compound & system & functional & remark & O 1s binding energy shift in the initial-state approximation, relative to the O mean in the pristine film [eV] & O 1s binding energy shift without final-state effects, relative to the same atom in the absence of the defect [eV] \\
\hline
amorphous In-Zn-O with In:Zn = 1:3 & O atom (bonded to 2 In and 2 Zn; 3.47 Å from the defect) at an O vacancy holding one H (charge +1; as H on metal; the missing O was bonded to 1 In and 3 Zn; nearest metals Zn at 1.7 Å, In at 2.1 Å, Zn at 2.2 Å, Zn at 2.5 Å and Zn at 3.1 Å) & DFT (r2SCAN) & not checked against measurements; a learned potential made the glass; without the cell's charged background, about 0.2 eV higher per unit of positive charge; with the core hole its sign may differ & 0.09 & -0.07 \\
a-InGaZnO$_{4}$ & O atom (bonded to 3 In and 1 Zn; to 2 In and 1 Zn without the defect; 3.21 Å from the defect) at interstitial H (charge -1; as a hydroxyl; nearest metals Zn at 2.3 Å, Zn at 2.5 Å, Zn at 2.6 Å, In at 2.7 Å and Ga at 3.3 Å) & DFT (r2SCAN) & not checked against measurements; a learned potential made the glass; it may ionize in a larger cell; metals trap two of the electrons, and in HSE06 such forms are almost never as stable as charge +1; without the cell's charged background, about 0.2 eV higher per unit of positive charge; with the core hole its sign may differ & 0.03 & 0.58 \\
amorphous multicomponent oxide with In, Ga and Zn cations in a mole ratio of 1:1:2 & O atom (bonded to 1 In and 3 Zn; 3.68 Å from the defect) at interstitial H (charge -1; as a hydroxyl; nearest metals In at 2.5 Å, In at 2.6 Å, Zn at 2.6 Å, Zn at 2.8 Å and In at 2.9 Å) & DFT (r2SCAN) & not checked against measurements; a learned potential made the glass; metals trap two of the electrons, and in HSE06 such forms are almost never as stable as charge +1; without the cell's charged background, about 0.2 eV higher per unit of positive charge; with the core hole its sign may differ & -0.14 & 0.04 \\
amorphous In-Ga-Zn oxide (In:Ga:Zn = 1:2:1) & O atom (bonded to 2 In and 2 Ga; 3.20 Å from the defect) at an O vacancy holding one H (charge -1; as H on metal; the missing O was bonded to 1 In, 1 Ga and 1 Zn; nearest metals In at 2.0 Å, Zn at 2.1 Å, Ga at 2.6 Å, Ga at 3.2 Å and Zn at 3.5 Å) & DFT (r2SCAN) & not checked against measurements; a learned potential made the glass; metals trap two of the electrons, and in HSE06 such forms are almost never as stable as charge +1; includes a lasting rearrangement of the glass; without the cell's charged background, about 0.2 eV higher per unit of positive charge; with the core hole its sign may differ & 0.03 & 0.03 \\
amorphous In-Ga-Zn oxide (In:Ga:Zn = 1:4:1) & O atom (bonded to 3 Ga; 2.68 Å from the defect) at interstitial H (charge -1; as H on metal; nearest metals Ga at 1.6 Å, Ga at 1.7 Å, Ga at 2.9 Å, Ga at 3.1 Å and Ga at 3.2 Å) & DFT (r2SCAN) & not checked against measurements; a learned potential made the glass; usually not the lowest form at this charge; without the cell's charged background, about 0.2 eV higher per unit of positive charge; with the core hole its sign may differ & 0.03 & -0.20 \\
a-In$_{2}$O$_{3}$ & O atom (bonded to 3 In; 2.84 Å from the defect) at interstitial H (charge +1; as a hydroxyl; nearest metals In at 2.6 Å, In at 2.6 Å, In at 2.8 Å, In at 2.8 Å and In at 3.5 Å) & DFT (r2SCAN) & not checked against measurements; a learned potential made the glass; without the cell's charged background, about 0.2 eV higher per unit of positive charge; with the core hole its sign may differ & -0.01 & 0.01 \\
amorphous multicomponent oxide with In, Ga and Zn cations in a mole ratio of 1:3:2 & O atom (bonded to 2 In and 2 Zn; 3.94 Å from the defect) at interstitial H (charge -1; as a hydroxyl; nearest metals Zn at 2.4 Å, Zn at 2.5 Å, Ga at 2.5 Å, Zn at 2.8 Å and In at 3.1 Å) & DFT (r2SCAN) & not checked against measurements; a learned potential made the glass; metals trap two of the electrons, and in HSE06 such forms are almost never as stable as charge +1; includes a lasting rearrangement of the glass; without the cell's charged background, about 0.2 eV higher per unit of positive charge; with the core hole its sign may differ & -0.02 & -0.09 \\
amorphous multicomponent oxide with In, Ga and Zn cations in a mole ratio of 1:1:4 & O atom (bonded to 1 In, 1 Ga and 1 Zn; to 1 In, 1 Ga and 2 Zn without the defect; 3.53 Å from the defect) at interstitial H (charge +1; as a hydroxyl; nearest metals Ga at 2.5 Å, Zn at 2.5 Å, Zn at 2.5 Å, Zn at 2.6 Å and Zn at 2.9 Å) & DFT (r2SCAN) & not checked against measurements; a learned potential made the glass; without the cell's charged background, about 0.2 eV higher per unit of positive charge; with the core hole its sign may differ & -0.01 & 0.05 \\